Calculated properties

r2SCAN (VASP) gives Ir on Ag's site at the intrinsic stacking fault on (111) in Ag (Fm-3m) a relaxation volume (far from the fault) of -4.8 Å³. DFT-HSE06 predicts that N_O in InGaZnO4 (P2/m, No. 10) (ordered-cation model, ground-state structure for each q) (remark: not checked against measurements) has a relaxation volume (charge -1, Fermi level at the valence band top) of 1.3 Å³, a relaxation volume (charge -1, Fermi level at the conduction band bottom) of -2.4 Å³, a slope of the formation energy with tensile biaxial strain in the (001) plane (charge -1, Fermi level at the valence band top) of -66 meV/% and a slope of the formation energy with tensile strain under uniaxial stress along [100] (charge -1, Fermi level at the valence band top) of -18 meV/%. DD-r2SCAN predicts that the (B_Al + B_Al) complex in AlN (global-minimum configuration found for each charge state) (remark: the pair may not be bound; not checked against measurements) has a relaxation volume (charge 0) of -19.9 Å³, a slope of the formation energy with tensile biaxial strain in the (001) plane (charge 0) of 419 meV/%, a slope of the formation energy with tensile strain under uniaxial stress along [100] (charge 0, minimum over orientations) of 147 meV/% and a slope of the formation energy with tensile strain under uniaxial stress along [100] (charge 0, maximum over orientations) of 150 meV/%. DFT-HSE06 gives the (C_O + H_i) complex in monoclinic HfO2 (P2_1/c, No. 14) (global-minimum configuration found for each charge state) (remark: not checked against measurements) a relaxation volume (charge +3, Fermi level at the valence band top) of 6.0 Å³, a relaxation volume (charge +3, Fermi level at the conduction band bottom) of 6.2 Å³, a slope of the formation energy with tensile biaxial strain in the (001) plane (charge +3, Fermi level at the valence band top) of -35 meV/% and a slope of the formation energy with tensile strain under uniaxial stress along [100] (charge +3, Fermi level at the valence band top) of 64 meV/%.